DFT results

According to SCAN, a neutral Sb-on-Bi antisite (next to 3 Se and 3 Te) in a sheet of BiSbSeTe2 (20-atom cell) (remark: doubtful) has an electron affinity of 5.00 eV.

At the LDA level, the (100) surface of Ti3CN2 in C2/m (13.5 Å film) shows a density of states within about 0.2 eV of the Fermi level of 0.352 states/eV per atom.

At the GGA-PBE level, orthorhombic TiAl2(100) in Cmmm, No. 65 (t_film = 3.9 Å) (remark: doubtful: it includes the strain energy of another functional's geometry) shows a surface energy of 1.82 J/m2.

At the MACE-MPA-0+D3(BJ) (machine-learned potential) level, tetragonal ordered Ba2.5Ca0.5NSb in I4/mmm, No. 139 shows a formation energy of -0.88 eV/atom.

At the HSE level, a sheet of ordered AlTe0.5Se0.5 (remark: doubtful) shows an ionization potential of 5.80 eV.

According to GGA-PBE, Ga substituting for Ge (site 1 of 3) in Ge3Si5 in P1 (1 in 12) has a substitution energy of 0.50 eV.

According to r²SCAN, orthorhombic Ga3PAs2(010) in Imm2, No. 44 (t_film = 6.0 Å) (remark: doubtful: it includes the strain energy of another functional's geometry) has a surface energy of 0.78 J/m2.

At the r²SCAN level, orthorhombic Zr2Ti2CrN5(010) in Immm, No. 71 (t_film = 6.5 Å) shows a work function of 2.96 eV.

At the LDA level, orthorhombic ordered AgCl0.6Br0.4(100) in Immm, No. 71 (t_film = 3.9 Å) shows a computed smallest direct gap of 2.235 eV.

According to r2SCAN+D3(BJ), triclinic ordered HfSTe0.5Se0.5 in P-1, No. 2 has a mean distance from Te to its 3 nearest neighbours of 2.883 Å.

At the r²SCAN level, a neutral Ba-site vacancy (VBa) in hexagonal Ba3Ac in P6_3/mmc, No. 194 (24 atoms per supercell) shows a mean outward shift of the defect site's first shell of neighbours of -0.050 Å and a largest shift of a host atom of 0.346 Å.

At the GGA-PBE level, tetragonal AgCuZn2 in P4/mmm, No. 123 shows a density of states within about 0.2 eV of the Fermi level of 0.255 states/eV per atom and a mean Fermi velocity of 11.96 10⁵ m/s.

According to HSEsol, H4MnO2Cl2 in C2/m (remark: not the ground state) has a magnetic moment of 0.56 μB/atom.

According to LDA, rhombohedral InScGa2O6 in R3, No. 146 has an electron effective mass of 0.30 m_e.

At the HSE level, orthorhombic CrAlO2Cl2 in Pmm2, No. 25 shows a largest spin moment on one atom of 2.470 μB.

At the PBE+D3(BJ) level, a sheet of In5GaSe6 in Cm (2 layers) (remark: doubtful) shows an electron affinity of 4.45 eV.

At the r²SCAN level, neutral antisite Pt on the Ni sublattice (PtNi) in orthorhombic MoPtNi in Imm2, No. 44 (27-atom cell, μi = μi(pure element)) shows a formation energy of -0.27 eV.

At the MACE-MPA-0 (machine-learned potential) level, Sr2LaRuO6 in R-3 shows a formation energy of -2.52 eV/atom.

At the GGA-PBEsol level, a Mn-on-Ti substitution (MnTi) in trigonal Hf2TiC3 in P-3m1, No. 164 (1 of 4 replaced) shows a density of states within about 0.4 eV of the Fermi level of 0.174 states/eV per atom, a spin polarisation near the Fermi level of -4.02 %, a net spin moment of the cell of 2.593 μB and a largest spin moment on one atom of 2.427 μB.

According to GGA-PBE, the (0001) surface of Co2AlSi2 in P-3m1 (9.3 Å film) has a work function of 4.84 eV.

According to GGA-PBE, an In-on-Ge substitution (InGe) (next to 1 Ge and 3 Sn) in rhombohedral ordered Sn0.25Ge0.75 in R3m, No. 160 (1 of 21 replaced) has a density of states within about 0.4 eV of the Fermi level of 0.166 states/eV per atom.

According to GGA-PBE, a sheet of alpha-PbO (1L) has an ionization potential of 4.60 eV.

According to GGA-PBEsol, neutral antisite Al on the In sublattice (AlIn) in hexagonal InAlO3 in P6_3/mmc, No. 194 (30-atom cell, μi = μi(pure element)) has a formation energy of -3.20 eV.

At the MACE-MPA-0 (machine-learned potential) level, a Hg-on-Tl substitution (HgTl) in cubic Li3TlTe3 in Pm-3m, No. 221 (1 of 4 replaced) shows a substitution energy of 0.22 eV.